formula & case & functional & remark & core-level Y 3d binding-energy shift (relative to the same site in the perfect crystal) [eV] & core-level Y 3d binding-energy shift (relative to the mean over Y's sites in the perfect crystal) [eV] \\
\hline
cubic yttria & Si_Y center, charge +1, on the Y site with 6 O at 2.25 to 2.33 Å, atom: Y with 6 O at 2.20 to 2.68 Å, 4.0 Å from the defect & HSE06 ΔSCF on r2SCAN geometries & such values missed their lab check, which had only other elements & 0.65 & 0.63 \\